When phosphorus replacing sulfur (next to 6 Mg) in MgPbSSe (No. 187) (1 in every 8 substituted) is calculated with HSE06, the calculated largest spacing between adjacent energy levels near the Fermi level is 0.704 eV and the calculated HOMO-LUMO energy gap ΔE$_{HL}$ is 0.000 eV.